ZrTi2In5(100) surface (I4/mmm), 6.4 Å film by DFT-PBEsol -> calculated band gap 0.00 eV
Cd2ZnS3 (Cc) by GW (G0W0@r2SCAN) -> calculated band gap 2.46 eV